Computed values

Ag1 Pt2 Zn2 (space group P4/mbm); DFT (r2SCAN); distance between the nearest platinum and zinc atoms: 2.55 angstrom; first-neighbor distance r(Ag–Ag): 2.83 angstrom
Ca3 In5 Ni2 (space group P4/mbm); DFT (r2SCAN); distance between the nearest nickel and indium atoms: 2.70 angstrom; distance between the nearest calcium and nickel atoms: 3.03 angstrom; distance between the nearest calcium and indium atoms: 3.19 angstrom
Ta2VFe5B2 (space group P4/mbm); DFT (r2SCAN); distance between the nearest iron and boron atoms: 2.08 angstrom; distance between the nearest vanadium and iron atoms: 2.44 angstrom; distance between the nearest tantalum and boron atoms: 2.47 angstrom
Mn1 O4 Se1 (space group Cmcm); r²SCAN+U; distance between the nearest selenium and oxygen atoms: 1.63 angstrom; distance between the nearest manganese and oxygen atoms: 2.10 angstrom
Ca2 Pd1 (space group I4/mcm); DFT (r2SCAN); distance between the nearest calcium and palladium atoms: 3.08 angstrom
Ac1 O8 Rb3 Ta2 (space group P-3m1); DFT (r2SCAN); distance between the nearest tantalum and oxygen atoms: 1.80 angstrom; distance between the nearest actinium and oxygen atoms: 2.49 angstrom; distance between the nearest rubidium and oxygen atoms: 2.61 angstrom
KMn(HCO2)3 (space group C2/c); r²SCAN+U; distance between the nearest hydrogen and carbon atoms: 1.11 angstrom; distance between the nearest carbon and oxygen atoms: 1.25 angstrom; distance between the nearest manganese and oxygen atoms: 2.18 angstrom; distance between the nearest potassium and oxygen atoms: 2.77 angstrom
Be2 Cs1 F8 Mo1 (space group R-3); r²SCAN+U; distance between the nearest beryllium and fluorine atoms: 1.48 angstrom; distance between the nearest molybdenum and fluorine atoms: 2.07 angstrom; distance between the nearest cesium and fluorine atoms: 3.05 angstrom
half-Heusler LaPtBi; r²SCAN+rVV10; distance between the nearest lanthanum and platinum atoms: 2.99 angstrom; distance between the nearest platinum and bismuth atoms: 2.99 angstrom
Cl8 Co2 La1 Rb1 (space group R-3); r²SCAN+U+rVV10; distance between the nearest cobalt and chlorine atoms: 2.20 angstrom; distance between the nearest lanthanum and chlorine atoms: 2.80 angstrom; distance between the nearest rubidium and chlorine atoms: 3.59 angstrom
Ga2 S5 Sr2 (space group Pbca); DFT (r2SCAN); distance between the nearest gallium and sulfur atoms: 2.23 angstrom; distance between the nearest strontium and sulfur atoms: 2.96 angstrom
Br2 F8 K1 (space group C2/m); r²SCAN+rVV10; distance between the nearest bromine and fluorine atoms: 1.85 angstrom; distance between the nearest potassium and fluorine atoms: 2.63 angstrom
BaFeO3 (space group Cmcm); r²SCAN+U; distance between the nearest iron and oxygen atoms: 1.88 angstrom; distance between the nearest barium and oxygen atoms: 2.82 angstrom
Ag2 Bi1 Pd5 (space group I4/mmm); DFT (r2SCAN); distance between the nearest palladium and silver atoms: 2.81 angstrom; distance between the nearest palladium and bismuth atoms: 2.85 angstrom; first-neighbor distance r(Pd–Pd): 2.85 angstrom
12442-type KCa2Fe4As4F2; DFT (r2SCAN); distance between the nearest calcium and fluorine atoms: 2.34 angstrom; distance between the nearest iron and arsenic atoms: 2.42 angstrom; distance between the nearest potassium and arsenic atoms: 3.46 angstrom
Ni2 Pt8 Rh3 (space group P-1); DFT (r2SCAN); distance between the nearest nickel and platinum atoms: 2.65 angstrom; distance between the nearest rhodium and platinum atoms: 2.66 angstrom; first-neighbor distance r(Pt–Pt): 2.69 angstrom
ordered Hf0.25Zr0.75Pd (space group Pm); DFT (r2SCAN); distance between the nearest zirconium and palladium atoms: 2.76 angstrom; distance between the nearest hafnium and palladium atoms: 2.79 angstrom
T′-Sm2CuO4 (space group I4/mmm); r²SCAN+U; distance between the nearest copper and oxygen atoms: 1.96 angstrom; distance between the nearest samarium and oxygen atoms: 2.30 angstrom
C8H12IN3 (space group P-1); r²SCAN+rVV10; distance between the nearest carbon and hydrogen atoms: 1.08 angstrom; distance between the nearest carbon and nitrogen atoms: 1.16 angstrom; distance between the nearest hydrogen and iodine atoms: 2.73 angstrom
ZnGeP (space group C2/m); DFT (r2SCAN); first-neighbor distance r(P–P): 2.21 angstrom; distance between the nearest zinc and phosphorus atoms: 2.35 angstrom; distance between the nearest germanium and phosphorus atoms: 2.36 angstrom
Co2 Lu2 Pb1 (space group Cmmm); DFT (r2SCAN); first-neighbor distance r(Co–Co): 2.22 angstrom; distance between the nearest lutetium and cobalt atoms: 2.85 angstrom; distance between the nearest cobalt and lead atoms: 2.87 angstrom
LuOs3B2 (space group P6/mmm); DFT (r2SCAN); distance between the nearest osmium and boron atoms: 2.19 angstrom; first-neighbor distance r(Lu–Lu): 3.01 angstrom
Mg2 Pt5 Sn1 (space group Pbam); DFT (r2SCAN); distance between the nearest magnesium and platinum atoms: 2.69 angstrom; distance between the nearest platinum and tin atoms: 2.71 angstrom
Ce2 Hf1 Rb2 S6 (space group C2/m); r²SCAN+rVV10; distance between the nearest hafnium and sulfur atoms: 2.57 angstrom; distance between the nearest cerium and sulfur atoms: 2.84 angstrom; distance between the nearest rubidium and sulfur atoms: 3.30 angstrom
Sb1 Se1 Zr1 (space group Immm); DFT (r2SCAN); distance between the nearest zirconium and selenium atoms: 2.73 angstrom; first-neighbor distance r(Sb–Sb): 2.75 angstrom
RbKIn2Br4 (space group P2/m); r²SCAN+rVV10; distance between the nearest indium and bromine atoms: 3.29 angstrom; distance between the nearest potassium and bromine atoms: 3.30 angstrom; distance between the nearest rubidium and bromine atoms: 3.36 angstrom
ordered Mg0.75Zn0.25Br2 (space group R-3m); r²SCAN+rVV10; distance between the nearest zinc and bromine atoms: 2.63 angstrom; distance between the nearest magnesium and bromine atoms: 2.66 angstrom
Hf3Sb (space group I-4); DFT (r2SCAN); distance between the nearest hafnium and antimony atoms: 2.86 angstrom
Ac2 Li1 Np1 S5 (space group Cmc21); DFT (r2SCAN); distance between the nearest lithium and sulfur atoms: 2.38 angstrom; distance between the nearest neptunium and sulfur atoms: 2.70 angstrom; distance between the nearest actinium and sulfur atoms: 3.00 angstrom
Ca2PdCu2 (space group Immm); DFT (r2SCAN); first-neighbor distance r(Cu–Cu): 2.47 angstrom; distance between the nearest palladium and copper atoms: 2.60 angstrom; distance between the nearest calcium and copper atoms: 3.00 angstrom
CuMgZnF6 (space group P42nm); DFT (r2SCAN); distance between the nearest copper and fluorine atoms: 1.93 angstrom; distance between the nearest magnesium and fluorine atoms: 1.94 angstrom; distance between the nearest zinc and fluorine atoms: 1.97 angstrom
Ir1 Ru1 Sc1 Y1 (space group F-43m); DFT (r2SCAN); distance between the nearest scandium and ruthenium atoms: 2.86 angstrom; distance between the nearest yttrium and iridium atoms: 2.86 angstrom; distance between the nearest yttrium and ruthenium atoms: 2.86 angstrom